crystal & symmetry & case & theory & coherence length without defects in r2SCAN, with any correction for spin-orbit coupling [nm] & product of λ and the phonons' mean square energy in r2SCAN, with any correction for spin-orbit coupling [meV²] \\
\hline
tetragonal Ta$_{2}$Ge & I4/mcm & spin-orbit: if heavy & Eliashberg theory (on r2SCAN's linear response, with PBEsol's spin-orbit correction) & 207 & 120 \\